An O atom (bonded to 1 In and 2 Ga at 1.82 to 2.14 Å) in amorphous In-Ga-Zn oxide (In:Ga:Zn = 1:4:1) (defect-free, quenched sample 1) was studied in HSE06 on r²SCAN geometries (remark: such values missed their lab check; a learned potential made the glass), where its ¹⁷O quadrupole coupling constant (C_Q) equals 5.82 MHz. an isolated pair of neutral Ne and Pb atoms (lowest electronic state found, relative to the separate atoms) was studied in scalar-relativistic r²SCAN (remark: not checked against measurements; lacks spin-orbit coupling, which matters here), where its E_int at R = 0.9 Å equals 168.3 eV, its E_int at R = 1 Å equals 109.1 eV, its E_int at R = 1.1 Å equals 69.75 eV, its E_int at R = 1.2 Å equals 44.59 eV, its E_int at R = 1.3 Å equals 28.63 eV and its E_int at R = 1.4 Å equals 18.51 eV. An O atom (bonded to 2 In, 1 Ga and 1 Zn at 1.87 to 2.46 Å) in amorphous InGaZnO4 with a low mass density of 4.75 g cm⁻³ (quenched, defect-free, sample ID 3) was studied in r2SCAN (remark: such values missed their lab check; a learned potential made the glass), where its ¹⁷O quadrupole coupling constant (C_Q) equals 3.99 MHz and its asymmetry η_Q of the quadrupole coupling tensor equals 0.37. an individual Mo ad-atom on Mo(110) whose topmost layer has one in four atoms replaced by Zn was studied in RPBE (remark: the same calculation in r2SCAN+rVV10 missed its lab check on metal adatoms; the added element's arrangement is assumed), where its energy of adsorption from the free atom (negative for stable adsorption) equals -4.588 eV. Within LDA, Mg-doped wurtzite ZnO with Mg on 16.7% of cation sites (zero external stress, single Zn40Mg8O48 SQS cell, concerted ferroelectric switching via layered hexagonal geometry) (remark: not checked against measurements) is found to have a ferroelectric switching energy barrier of 88.7 meV per formula unit and a ΔE between final and initial polarization states, E_final − E_initial, with dopants kept on their original sites of -0.1 meV per formula unit. Within ωB97M-V//PBE0-D3(BJ), the gas-phase reaction WF6(SMe2) → WF6 + Me2S (remark: this method missed its lab check) is found to have a bond dissociation enthalpy (BDE) at 298 K of 15.7 kJ mol⁻¹, a free energy change ΔG for the reaction at 298 K, 1 bar of -31 kJ mol⁻¹, a free energy change ΔG for the reaction at 500 K, 1 bar of -63 kJ mol⁻¹ and a free energy change ΔG for the reaction at 700 K, 1 bar of -95 kJ mol⁻¹. interstitial Rh in amorphous W50Si20N30 (relaxation started from the biggest holes in the network, averaged over sites) was studied in r2SCAN (remark: this method missed its lab check; a learned potential made the glass; single hops understate the barrier to diffusion), where its migration barrier of the lowest-energy single hop, relative to its starting site equals 1.42 eV and its insertion energy at the transition state of the easiest hop, with respect to bulk Rh equals 1.53 eV. atomic N adsorbed on amorphous HfO2 with 6.7 F per nm² (coverage 0.84 per nm²) was studied in r²SCAN+rVV10 (remark: not checked against measurements; one small patch, and a learned potential made the glass; the surface is metastable, as it has a lower form; a bond of the surface opens), where its energy of adsorption, negative when adsorption is favorable equals -1.63 eV and its adsorption energy E_ads, with ½ E(N2) as the adsorbate reference equals 3.16 eV.